Calculated properties

Compound & Symmetry & System & Theory & ¹³C Fermi contact term a [MHz] & Dipolar part of the ¹³C hyperfine interaction, (A∥ − A$_{iso}$)/2 [MHz] & Voronoi atomic spin population ρ [electrons] \\
\hline
C & Fd$\bar{3}$m & $\mathrm{Be_{C}}$-$\mathrm{As_{C}}$ associate, charge 0, spin 1/2, about C3v symmetry, nucleus: C with 3 C at 1.52 Å and 1 As at 1.80 Å, 1.8 Å from the atom with the most spin, mean of 3 alike & PBEsol on HSE06 geometries & 7.62 & 2.84 & 0.022 \\
4H-SiC & - & $\mathrm{Vac_{C}}$-$\mathrm{Sc_{Si}}$ associate, 4H polytype, charge -2, spin 1/2, on the hexagonal site of C and the quasi-cubic site of Si, about Cs symmetry, nucleus: C with 4 Si at 1.88 to 1.95 Å, 3.4 Å from the atom with the most spin, mean of 2 alike & PBEsol on HSE06 geometries & 53.1 & 5.68 & 0.070 \\